Compound; Symmetry; Case; expt.; Method; Remark; Result
Zr3Ga2; P4/mbm; -; -; hybrid DFT (HSE06); -; density of states within about 0.2 eV of the Fermi level 0.847 states/eV per atom
rhombohedral B₇N₅P₂; R3m; -; -; DFT (r2SCAN); -; energy of formation -0.64 eV/atom
tetragonal Nb₂HfN; P4/nmm; -; -; DFT (PBEsol); -; "shear modulus (Hill average) 64.80 GPa; Young's modulus (Hill average) 176.3 GPa; elastic constant C11 290.0 GPa; elastic constant C12 166.7 GPa; elastic constant C13 163.3 GPa; elastic constant C33 327.7 GPa"
UNi4Al; F-43m; +2% biaxial strain in the (001) plane; -; DFT (r2SCAN); without LO-TO splitting; top optical phonon 366 cm-1
orthorhombic GaInCu₄Zr₁₀; Cmmm; 15 GPa; -; DFT (r2SCAN); -; "longest distance from Ga to its first shell of neighbours 2.987 Å; change in volume -10.60 %"
hcp Co; P6₃/mmc; -; C13 = 102.7 GPa, C33 = 358 GPa (hcp, single crystal), C44 = 75.3 GPa, ordered moment = 1.72 μB (for Co, 0 K, neutron diffraction), Poisson's ratio = 0.32 (α (hexagonal)), longitudinal speed of sound = 5.73 km/s (298 K); DFT (r2SCAN); -; "elastic constant C13 123.2 GPa; elastic constant C33 393.5 GPa; elastic constant C44 85.20 GPa; largest spin moment on one atom 1.816 μB; Poisson's ratio (Hill average) 0.338; longitudinal speed of sound in a polycrystal 5.961 km/s"
tetragonal TaFeBa₂O₆; P4/mmm; (001) in-plane biaxial strain of +1.6%, no out-of-plane cell relaxation; -; PET-OMat-S (machine-learned potential); not the ground state; "energy relative to the unstrained cell 8.009 meV/atom; mean in-plane stress, positive in tension 5.538 GPa"
cubic GaAu₂; Fm-3m; -; -; DFT (PBEsol); without LO-TO splitting; top optical phonon 181 cm-1
PuRu2; P63/mmc; -; -; DFT (r2SCAN); doubtful; lowest optical phonon at the zone centre (negative if imaginary) 39.14 cm⁻¹
orthorhombic Bi₂Se₃; -; ε_[010] = -1.5%, uniaxial; unstrained Bi2Se3 (tetradymite, R-3m): band gap = 0.27 eV (298 K); r2SCAN0; -; calculated smallest direct gap 2.392 eV
tetragonal Ni₄Pd₄Fe; I4/mmm; under biaxial strain of +1.5% in the (110) plane; -; DFT (r2SCAN); -; volume 13.0 Å³/atom
tetragonal Fe₂C; I4/mcm; 12 GPa; -; DFT-LDA; -; "density of states within about 0.2 eV of the Fermi level 1.284 states/eV per atom; spin polarisation near the Fermi level 12.22 %; largest spin moment on one atom 0.946 μB"